Compound; Case; Theory; Remark; Minimum E_seg with respect to an equivalent bulk TiSi₂ site (negative if bound) [eV]
Al substituted for Ti at the (101) twin boundary in TiSi₂ (C54 structure); 1.24 solute atoms per square nanometre, a-axis shortest, c-axis longest; RPBE; not checked against measurements; -0.22